| Formula | Space group | System | Method | Workfunction [eV] |
|---|---|---|---|---|
| HfCuSiAs | P4/nmm | (111) surface | r²SCAN | 4.37 |
| Zr5Ge4 | P41212 | (210) surface | r²SCAN | 3.80 |